We ran PET-OMat-S (machine-learned potential) on monoclinic Rb2K2AgAuP2 in C2 (superlattice, 1/1 stacking) and found that its bulk modulus is 20 GPa.
We ran DFT-LDA on NiPdSi in P4/nmm and found that its reflectance at 589 nm is 56.25 %, its refractive index at 589 nm is 2.693, its extinction coefficient at 589 nm is 3.314, its refractive index at 193 nm is 1.668 and its extinction coefficient at 193 nm is 1.992.
We ran HSEsol on rhombohedral ScZrP2 in R-3m and found that its computed band gap is 0.00 eV.
We ran r2SCAN meta-GGA on tetragonal EuLiTeH in P4/nmm and found that its shear modulus (Hill average) is 25.78 GPa, its Young's modulus (Hill average) is 62.40 GPa, its elastic constant C11 is 83.47 GPa, its elastic constant C12 is 13.48 GPa, its elastic constant C13 is 24.86 GPa and its elastic constant C33 is 41.47 GPa.
We ran PET-OMat-S (machine-learned potential) on tetragonal LaAg2AlIn in I4mm (superlattice, 1/1 stacking) and found that its formation energy is -0.33 eV per atom.
When trigonal Sn4S2Se5Te in P3m1 is calculated with SCAN, the density of states within about 0.4 eV of the Fermi level is 0.144 states/eV per atom.
When NbMoSe4 in R3m (4 + 4 superlattice) is calculated with r2SCAN+D3(BJ), the density of states within about 0.4 eV of the Fermi level is 0.371 states/eV per atom.
When CsKRbAu3As2 in R-3m (2 + 2 superlattice) is calculated with DFT-LDA (remark: doubtful: it includes the strain energy of another functional's geometry), the formation energy is -0.45 eV per atom.
When hexagonal Ba2Ag2BiSb in P-6m2 (superlattice, 1/1 stacking) is calculated with PET-MAD-S 1.6 (machine-learned potential), the elastic Debye temperature is 202.0 K.
We ran v2-sregTM on rhombohedral CoCuNiSi3 in R3m and found that its density of states within about 0.4 eV of the Fermi level is 0.463 states/eV per atom.
When Ga2Al2N3P in R3m is calculated with r2SCAN meta-GGA, the volume is 12.8 Å³ per atom.
We ran HSE06 hybrid DFT on Cu2AlGaO4 in P-3m1 (1 + 1 superlattice) and found that its mean electron effective mass is 0.54 electron masses.